First-principles data

Compound, Symmetry, System, Functional, Result
trigonal HfLaSbO6, P312, (11-20) plane strained biaxially by -1%, MS1, median energy of optical transitions 9.206 eV; strain energy 2.036 meV atom⁻¹; average in-plane stress (tensile positive) -2.005 GPa
Ba4PbSeI2, P2/m, -, TASK, median energy of optical transitions 4.200 eV
Cs2CaMgAg2S4, C222, -, r²SCAN, median energy of optical transitions 6.216 eV
orthorhombic Th4N2Bi2SO, C222, -, r²SCAN, median energy of optical transitions 2.937 eV
beta-CuRbC2, -, -, r²SCAN, median energy of optical transitions 4.402 eV
tetragonal SiS2 (silicon disulfide), I4/mcm, -, r2SCAN+D3(BJ), median energy of optical transitions 7.681 eV
orthorhombic AlHg2CuTe4, Pmn2_1, -3% [100] uniaxial strain, r²SCAN, median energy of optical transitions 3.549 eV; strain energy 4.801 meV atom⁻¹; stress along the uniaxial loading direction (positive for tension) -1.649 GPa
orthorhombic Sc2SiO5 (scandium oxyorthosilicate), Pnma, -, GGA-PBEsol, median energy of optical transitions 8.486 eV
cubic Kr (krypton), Fm-3m, 6 GPa, rVV10, median energy of optical transitions 12.11 eV
cubic Li9NSe3, Pm-3m, with the lattice vectors of Li9NS3, HSE06+BSE, median energy of optical transitions 5.927 eV
CuAu-ordered CuInS2, P-4m2, "+1% uniaxial strain along [110], other dimensions held", r²SCAN, median energy of optical transitions 4.424 eV; strain energy 0.486 meV atom⁻¹; stress along the uniaxial loading direction (positive for tension) 0.959 GPa
monoclinic GaAgSeSO8, C2/m, "C2/m configuration, 0% heteroatomic pairs", HSE06, median energy of optical transitions 12.26 eV